gas-phase electron-impact dissociative ionization e + AuBr2 → AuBr⁺ + Br + 2e
functional: CCSD(T)//ωB97X-D3(BJ)
remark: not checked against measurements
0 K thermochemical threshold energy: 11.86 eV

loss of Cl⁻ from InCl2(OH) on gas-phase electron attachment to leave neutral InCl(OH)
functional: PBE0-D3(BJ)//ωB97X-D3(BJ)
remark: not checked against measurements
0 K thermochemical threshold energy: 0.12 eV

gas-phase dissociative ionization e⁻ + SnMeCl → SnMe + Cl⁺ + 2 e⁻
functional: B2GP-PLYP-D3(BJ)//ωB97X-D3(BJ)
remark: not checked against measurements
0 K thermochemical threshold energy: 16.86 eV

the gas-phase dissociative ionization e⁻ + InHEt → InH + C2H5⁺ + 2 e⁻
functional: PBE0-D3(BJ)//ωB97X-D3(BJ)
remark: not checked against measurements
0 K thermochemical threshold energy: 9.09 eV

electron-impact ion-pair formation from gas-phase OsO2Cl2 giving OsO2Cl⁺ and Cl⁻
functional: r2SCAN-D4//ωB97X-D3(BJ)
remark: not checked against measurements
0 K thermochemical threshold energy: 8.82 eV

the gas-phase dissociative electron attachment e⁻ + ZnMe2(OMe2) → ZnMe(OMe2)⁻ (as loosely held pieces) + CH3
functional: PBE0-D3(BJ)//ωB97X-D3(BJ)
remark: not checked against measurements
0 K thermochemical threshold energy: 2.32 eV

gas-phase dissociative electron attachment e⁻ + GeH3(tBu) → GeH3⁻ + tBu
functional: PBE0-D3(BJ)//ωB97X-D3(BJ)
remark: not checked against measurements
0 K thermochemical threshold energy: 1.21 eV

gas-phase electron-impact dissociative ionization Si(SH)4 + e⁻ → SH⁺ + Si(SH)3 + 2e⁻
functional: B2GP-PLYP-D3(BJ)//ωB97X-D3(BJ)
remark: not checked against measurements
0 K thermochemical threshold energy: 13.92 eV

gas-phase electron-impact dissociative ionization e + SnBrI2 → SnBrI⁺ + I + 2e
functional: B2GP-PLYP-D3(BJ)//ωB97X-D3(BJ)
remark: not checked against measurements
0 K thermochemical threshold energy: 9.94 eV

gas-phase dissociative electron attachment e⁻ + WO2(NEtMe)2 → WO(NEtMe)2⁻ + O
functional: ωB97M-V//ωB97X-D3(BJ)
remark: not checked against measurements
0 K thermochemical threshold energy: 6.71 eV

gas-phase dissociative ionization e⁻ + Ir(MeCp)(CO)2 → Ir(CO)2 + MeCp⁺ + 2 e⁻
functional: ωB97M-V//ωB97X-D3(BJ)
remark: not checked against measurements; a ground state's spin is unsure
0 K thermochemical threshold energy: 12.00 eV

gas-phase reaction e + WSF3 → WF3 + S⁺ + 2e
functional: r2SCAN-D4//ωB97X-D3(BJ)
remark: not checked against measurements; a ground state's spin is unsure
0 K thermochemical threshold energy: 15.65 eV

gas-phase electron-impact dissociative ionization e + IrHCl3 → IrHCl2⁺ + Cl + 2e
functional: r2SCAN-D4//ωB97X-D3(BJ)
remark: not checked against measurements
0 K thermochemical threshold energy: 12.01 eV

the gas-phase dissociative electron attachment e⁻ + Ta(vinyl)F4 → Ta(vinyl)F3⁻ + F
functional: ωB97M-V//ωB97X-D3(BJ)
remark: not checked against measurements
0 K thermochemical threshold energy: 4.78 eV

the gas-phase dissociative ionization e⁻ + MoO2(NMe2) → MoO(NMe2)⁺ + O + 2 e⁻
functional: ωB97M-V//ωB97X-D3(BJ)
remark: not checked against measurements; unsure, as CCSD(T) disagrees
0 K thermochemical threshold energy: 13.62 eV

gas-phase ion-pair formation e⁻ + GaCpMe → GaMe⁺ + Cp⁻ + e⁻
functional: PBE0-D3(BJ)//ωB97X-D3(BJ)
remark: not checked against measurements
0 K thermochemical threshold energy: 7.29 eV

loss of Cl⁻ from PtOCl2 on gas-phase electron attachment to leave neutral PtOCl
functional: PBE0-D3(BJ)//ωB97X-D3(BJ)
remark: not checked against measurements; a ground state's spin is unsure
0 K thermochemical threshold energy: -1.30 eV

gas-phase dissociative ionization e⁻ + AsH2(NHtBu) → AsH(NHtBu) + H⁺ + 2 e⁻
functional: CCSD(T)//ωB97X-D3(BJ)
remark: not checked against measurements
0 K thermochemical threshold energy: 16.47 eV

gas-phase dissociative electron attachment e⁻ + SnH3(OiPr) → SnH3 + OiPr⁻
functional: r2SCAN-D4//ωB97X-D3(BJ)
remark: not checked against measurements
0 K thermochemical threshold energy: 1.43 eV

gas-phase dissociative electron attachment e⁻ + GaMe3(CO) → GaMe3⁻ + CO
functional: CCSD(T)//ωB97X-D3(BJ)
remark: not checked against measurements
0 K thermochemical threshold energy: 0.28 eV

the gas-phase dissociative ionization e⁻ + TiF4(AsH3) → TiF4 + AsH3⁺ + 2 e⁻
functional: B2GP-PLYP-D3(BJ)//ωB97X-D3(BJ)
remark: not checked against measurements
0 K thermochemical threshold energy: 9.85 eV

gas-phase dissociative electron attachment e⁻ + SnMe(OMe) → SnMe + OCH3⁻
functional: CCSD(T)//ωB97X-D3(BJ)
remark: not checked against measurements
0 K thermochemical threshold energy: 1.91 eV

gas-phase dissociative electron attachment e⁻ + Si(CH2SiMe3)(OMe)3 → Si(CH2SiMe3)(OMe)2⁻ + OCH3
functional: PBE0-D3(BJ)//ωB97X-D3(BJ)
remark: not checked against measurements
0 K thermochemical threshold energy: 3.76 eV

gas-phase dissociative electron attachment e⁻ + ZnCl(OPh) → ZnCl + OPh⁻
functional: r2SCAN-D4//ωB97X-D3(BJ)
remark: not checked against measurements
0 K thermochemical threshold energy: 0.59 eV